Simulation summary

Crystal	System	Method	Remark	Result
an O vacancy near the interface of SiO2 on GaN(1-100)	2.3 Å into the amorphous SiO2 from interface 1, at a site bonded to 2 Si	TASK	one site in one model; the same calculation in HSE06 missed its lab check	effective correlation energy U_eff at charge state +1 -0.54 eV
SiHCl$_3$* dissociation into SiCl$_3$* and H* on Si-terminated NiSi$_2$(111) with 8.7 preadsorbed Cl atoms per nm²	A = 1.15 nm²	harmonic transition-state theory on r²SCAN+rVV10//rev-vdW-DF2	the same calculation in rev-vdW-DF2 missed its lab check on clean surfaces' barriers; the surface itself rearranges; the barrier may be too high, as the path starts above the reactants' lowest state; the layer rearranges into a higher form than its reference, and a lower one may exist; may be too fast, as any rise to the separated fragments isn't counted	log10(k$_f$/s⁻¹) at 200 °C -17.1; log10(k$_f$/s⁻¹) at 300 °C -11.9; log10(k$_f$/s⁻¹) at 400 °C -8.2